DFT results

compound, case, theory, remark, result
bare monoclinic HfO2(-111), "surface O atom (bonded to 3 Hf, and to Mo of the adsorbate; 0.3 Å below the adsorbate-free surface's top heavy atom) beside intact adsorbed MoF6, coverage 0.76 per nm²", PBEsol ΔSCF on r2SCAN+rVV10 geometries, "its lab check passed, but had no case like this; at best metastable, as a reacted form is lower; less sure, as electrons probably drifted into a level that the hole pulls down", "O 1s core ionization energy (relative to the vacuum level of the surface with no adsorbate, calibrated using one experimental peak) 537.27 eV; O 1s relative binding energy (substrate line set to zero) 1.62 eV"
Ru(0001)/a-SiO₂/Ru(0001) stack with 1.1 extra O atoms per nm², O atom (bonded to 1 Si at 1.61 Å and 1 Ru at 1.99 Å with an angle of 121°; 2.0 Å into the amorphous SiO2 from the electrode's outer plane) in a stack, PBEsol ΔSCF on r2SCAN geometries, atoms' shifts narrowly missed their lab check; one small model of the interface; the oxide's binding energies are probably too high, "O 1s BE (vs. EF, calibrated to one measured line) 529.77 eV"
"bare, unpassivated (0001) surface of the α polymorph of Al₂O₃", "surface O atom (bonded to 3 Al, and to Si of the adsorbate; 0.1 Å above the adsorbate-free surface's top heavy atom) beside the adsorbed product of the step SiMe3Cl → SiMe3* + Cl*, surface concentration Γ = 0.73 nm⁻²", r2SCAN ΔSCF on r2SCAN+rVV10 geometries, "its lab check passed, but had no case like this; the product may have lower forms", "O 1s core ionization energy (relative to the vacuum level of the surface with no adsorbate, calibrated using one experimental peak) 536.83 eV; O 1s relative binding energy (substrate line set to zero) 1.49 eV; initial-state component of the O 1s binding energy shift with respect to the substrate line 1.34 eV; final-state contribution to the O 1s core-level shift relative to the substrate peak 0.15 eV"
"dried amorphous SiO2, with strained, exposed Si and 1.4 free OH per nm²", "surface O atom (bonded to 2 Si, and to Hf of the adsorbate; 0.6 Å below the adsorbate-free surface's top heavy atom) beside intact adsorbed HfCp(NMe2)3, coverage 0.69 per nm²", HSE06 ΔSCF on r2SCAN+rVV10 geometries, "its lab check passed, but had no case like this; one small patch, and a learned potential made the glass; the surface is metastable, as it has a lower form; partly dissociated, with a bond stretched by over 18%", "O 1s core ionization energy (relative to the vacuum level of the surface with no adsorbate, calibrated using one experimental peak) 537.02 eV; O 1s relative binding energy (substrate line set to zero) -1.14 eV"
MgO(100) (clean surface), "surface O atom (bonded to 4 Mg, and to Hf of the adsorbate; 0.5 Å above the adsorbate-free surface's top heavy atom) beside intact adsorbed HfCl4, surface concentration Γ = 0.71 nm⁻²", PBEsol ΔSCF on r2SCAN+rVV10 geometries, "its lab check passed, but had no case like this; a bond of the surface opens", "O 1s core ionization energy (relative to the vacuum level of the surface with no adsorbate, calibrated using one experimental peak) 535.79 eV; O 1s relative binding energy (substrate line set to zero) 1.75 eV"
"clean (010)-oriented NiSi surface (Pnma convention, b shorter than a and c)", "O atom (in CO; bonded to C) of reacted Mo(CO)6 (split into C5MoO5 (on Ni and Si) and CO (on Ni)), surface concentration Γ = 0.89 nm⁻²", PBEsol ΔSCF on r2SCAN+rVV10 geometries, "its lab check passed, but had no case like this; the thin slab distorts; the surface is metastable, as it has a lower form; other products may be lower", "O 1s BE (vs. EF, one-point calibration to experiment) 532.82 eV"
"TiN(111), with a full layer of O in the places of the next N, and H on one O in three", "surface O atom (bonded to 2 H; accepting an H bond from O, donating 2 H bonds to O; 2.1 Å above the adsorbate-free surface's top heavy atom) beside reacted OH (split into O (on Ti) and H2O (with OH from the slab, with no bond to the surface)), coverage 1.08 per nm²", PBEsol ΔSCF on r2SCAN+rVV10 geometries, "its lab check passed, but had no case like this; an idealized termination; other products may be lower", "O 1s BE (vs. EF, one-point calibration to experiment) 533.50 eV"
Ir(111) with a quarter monolayer of O adsorbed at fcc hollows in a (2×2) pattern, "surface O atom (bonded to H and 2 Ir; donating an H bond to F; 0.4 Å above the adsorbate-free surface's top heavy atom) beside reacted HF (split into F (on Ir) and H (on O)), surface concentration Γ = 0.98 nm⁻²", PBEsol ΔSCF on r2SCAN+rVV10 geometries, "its lab check passed, but had no case like this; other products may be lower", "O 1s BE (vs. EF, one-point calibration to experiment) 530.52 eV"
Mo(110) with one threefold-site O atom per two top-layer Mo atoms (2×1 periodicity), "O atom (bonded to C; O-C 1.13 Å) of intact adsorbed Mo(CO)6, surface concentration Γ = 0.89 nm⁻²", RPBE ΔSCF on r2SCAN+rVV10 geometries, "its lab check passed, but had no case like this; at best metastable, as a reacted form is lower", "O 1s BE (vs. EF, one-point calibration to experiment) 533.00 eV"
"InGaZnO₄ (amorphous, bare surface)", "surface O atom (bonded to 3 Zn, and to Si of the adsorbate; 1.6 Å below the adsorbate-free surface's top heavy atom) beside intact adsorbed SiHCl3, surface concentration Γ = 0.86 nm⁻²", PBEsol ΔSCF on r2SCAN+rVV10 geometries, "its lab check passed, but had no case like this; one small patch, and a learned potential made the glass; partly dissociated, with a bond stretched by over 18%; at best metastable, as a reacted form is lower", "O 1s core ionization energy (relative to the vacuum level of the surface with no adsorbate, calibrated using one experimental peak) 537.63 eV; O 1s relative binding energy (substrate line set to zero) 1.55 eV"
Al₂O₃/In-terminated InAs(001), mean line of the regular O atoms inside the amorphous Al2O3 in a stack, HSE06 ΔSCF, one small model of the interface, "O 1s binding energy relative to the InAs VBM, calibrated to one measured peak 530.47 eV"
"hydroxylated monoclinic ZrO2(-111), with 4.5 bridging OH per nm²", "surface O atom (bonded to 3 Zr, and to Zr of the adsorbate; 0.9 Å below the adsorbate-free surface's top heavy atom) beside the adsorbed product of the step O-H* + Zr(NMe2)4 → O-Zr(NMe2)3* + HNMe2, coverage 0.75 per nm²", PBEsol ΔSCF on r2SCAN+rVV10 geometries, "its lab check passed, but had no case like this; the product may have lower forms", "O 1s core ionization energy (relative to the vacuum level of the surface with no adsorbate, calibrated using one experimental peak) 534.74 eV; O 1s relative binding energy (substrate line set to zero) -0.09 eV"
clean C54 TiSi₂(001) surface, "O atom (bonded to C, and to Ti of the surface) of intact adsorbed CO, surface concentration Γ = 0.64 nm⁻²", RPBE ΔSCF on r2SCAN+rVV10 geometries, "its lab check passed, but had no case like this; the thin slab distorts; the surface is metastable, as it has a lower form", "O 1s BE (vs. EF, one-point calibration to experiment) 530.63 eV"
beta-Ga₂O₃ (010) (clean surface), "surface O atom (bonded to 2 Ga, and to Si of the adsorbate; 0.2 Å above the adsorbate-free surface's top heavy atom) beside the adsorbed product of the step SiMe3(NMe2) → SiMe3* + NMe2*, surface concentration Γ = 0.73 nm⁻²", HSE06 ΔSCF on r2SCAN+rVV10 geometries, "its lab check passed, but had no case like this; the surface is metastable, as it has a lower form; the product may have lower forms", "O 1s core ionization energy (relative to the vacuum level of the surface with no adsorbate, calibrated using one experimental peak) 537.37 eV; O 1s relative binding energy (substrate line set to zero) 1.08 eV"
adsorbate-free Cu(111), "O atom (bonded to N, and to Cu of the surface; one of 2 alike) of intact adsorbed NO2, surface concentration Γ = 1.14 nm⁻²", RPBE ΔSCF on r2SCAN+rVV10 geometries, -, "O 1s BE (vs. EF, one-point calibration to experiment) 531.55 eV"
TaN(001)/amorphous HfO₂/TaN(001) with an excess of 4.8 O atoms nm⁻², O atom (bonded to 1 Ta at 1.88 Å and 1 Hf at 2.04 Å with an angle of 109°; 1.8 Å into the amorphous HfO2 from the electrode's outer plane) in a stack, PBEsol ΔSCF on r2SCAN geometries, "atoms' shifts narrowly missed their lab check; one small model of the interface; the stack has a lower, rebuilt form; the oxide's binding energies are probably too high", "O 1s BE (vs. EF, calibrated to one measured line) 530.09 eV"
a-Ta₂O₅ with OH coverage of 4.7 nm⁻², "surface O atom (bonded to Ta, and to Al of the adsorbate; 1.2 Å below the adsorbate-free surface's top heavy atom) beside the adsorbed product of the step O-H* + AlMe3 → O-AlMe2* + CH4, surface concentration Γ = 0.79 nm⁻²", r2SCAN ΔSCF on r2SCAN+rVV10 geometries, "its lab check passed, but had no case like this; one small patch, and a learned potential made the glass; the surface is metastable, as it has a lower form; the product may have lower forms", "O 1s core ionization energy (relative to the vacuum level of the surface with no adsorbate, calibrated using one experimental peak) 534.64 eV; O 1s relative binding energy (substrate line set to zero) -0.59 eV; initial-state component of the O 1s binding energy shift with respect to the substrate line -0.87 eV; final-state contribution to the O 1s core-level shift relative to the substrate peak 0.28 eV"
"Ru(0001), with a full layer of H in fcc hollows", "O atom (bonded to O, and to 2 Ru of the surface) of intact adsorbed O2, coverage 0.99 per nm²", RPBE ΔSCF on r2SCAN+rVV10 geometries, "at best metastable, as a reacted form is lower; a bond of the surface opens", "O 1s BE (vs. EF, one-point calibration to experiment) 531.40 eV"